Calculated properties

Task: estimate the r²SCAN + spin-orbit coupling + Boltzmann transport with a constant relaxation time result for B2 RhIn (crystal structure from r2SCAN) (remark: the same calculation in r2SCAN missed its lab check on Hall coefficients for a constant mean free path; the lattice has imaginary phonons at 295 K in one or more functionals; the mean Hall coefficient's sign depends on the scattering that is assumed).
Answer: ordinary Hall coefficient for ωcτ ≪ 1 at 295 K (RH < 0 for electrons) 1.85 ×10⁻¹⁰ m³/C

Task: estimate the r²SCAN+rVV10 result for Ce-doped Pbcn Hf0.5Zr0.5O2 (6.25 cat.% Ce) (epitaxial constraint: polar phase (001), biaxial strain -1%, orientation of lowest energy for this phase, 1 SQS, Hf15Zr15Ce2O64) (remark: not checked against measurements).
Answer: relative energy (polar Pca2_1 film = 0) 77.7 meV per formula unit

Task: estimate the r²SCAN ΔSCF on r²SCAN+rVV10 geometries result for a Ni atom (bonded to 4 O) of gaseous bis(acetylacetonato)nickel (Ni(acac)2) (free molecule) (remark: its lab check passed, but lacked some of these elements; its calibration, in a metal, may not carry over; functionals disagree widely; less sure for a transition metal in a compound).
Answer: Ni 2p3/2 ionization potential (IP, relative to vacuum, aligned to one experimental line) 859.79 eV

Task: estimate the B3LYP-D4/C-PCM with no outer waters result for [RuF5(OH)]³⁻ in aqueous solution (octahedrally coordinated, doublet spin state).
Answer: largest harmonic wavenumber 3745 cm⁻¹